{"compound": "amorphous InGaZnO4 with a low mass density of 5.53 g cm⁻³", "system": "In atom (bonded to 6 O; 3.30 Å from the defect) at interstitial H (charge +1; as a hydroxyl; nearest metals In at 2.6 Å, In at 2.6 Å, Zn at 2.8 Å, Ga at 3.0 Å and Ga at 3.0 Å)", "method": "HSE06 on r2SCAN geometries", "remark": "such values missed their lab check, which had only other elements; a learned potential made the glass", "¹¹⁵In quadrupolar coupling constant C_Q [MHz]": -234}
{"compound": "amorphous-phase In2O3", "system": "In atom (bonded to 5 O; to 6 O without the defect; 2.36 Å from the defect) at an O vacancy (charge +2; the missing O was bonded to 3 In; nearest metals In at 2.2 Å, In at 2.4 Å, In at 2.6 Å, In at 3.2 Å and In at 3.6 Å)", "method": "LAK on r2SCAN geometries", "remark": "such values missed their lab check, which had only other elements; a learned potential made the glass", "¹¹⁵In quadrupolar coupling constant C_Q [MHz]": -236}
{"compound": "a-In–Ga–Zn–O with cation ratio In:Ga:Zn = 2:1:1", "system": "In atom (bonded to 5 O; 3.88 Å from the defect) at an O vacancy (charge +2; the missing O was bonded to 1 In, 1 Ga and 2 Zn; nearest metals Zn at 1.9 Å, In at 2.4 Å, Zn at 2.8 Å, Ga at 2.8 Å and Ga at 3.6 Å)", "method": "HSE06 on r2SCAN geometries", "remark": "such values missed their lab check, which had only other elements; a learned potential made the glass; includes a lasting rearrangement of the glass", "¹¹⁵In quadrupolar coupling constant C_Q [MHz]": -286}